Computed values

We ran optB88-vdW//rev-vdW-DF2 on the elementary step CHC* + * → C2* + H* on Ru(10$\bar{1}$1) (remark: the same calculation in rev-vdW-DF2 missed its lab check) and found that its activation energy from the adsorbed reactant is 1.51 eV.
When Ta(CH$_3$O)N* decomposition to Ta(CH$_3$O)* + N* on the N termination of ε-TaN(10$\bar{1}$1) is calculated with rev-vdW-DF2 (remark: this method missed its lab check; the saddle has no imaginary mode on a rigid slab), the activation energy from the adsorbed reactant is 1.31 eV.
When the elementary step cyclo[CH$_2$CH$_2$CH$_2$CHCH]_ads → cyclo[CH$_2$CH$_2$CHCHCH]_ads + H_ads at the Al-terminated Al$_3$Ta(110) surface is calculated with rev-vdW-DF2 (remark: this method missed its lab check), the activation energy from the adsorbed reactant is 1.09 eV and the E$_{TS}$ relative to the gas-phase reactant is 0.48 eV.
We ran rev-vdW-DF2 on the reaction Si2H6* → 2 SiH3* on Si-terminated C54-TiSi2(111) precovered with 3.7 N(CH3)2 per nm² (1.36 nm² surface supercell) (remark: this method missed its lab check on clean surfaces' barriers; an adsorbed state may be short-lived; it may split as it lands; the layer rearranges into a higher form than its reference, and a lower one may exist) and found that its activation energy from the adsorbed reactant is 0.79 eV.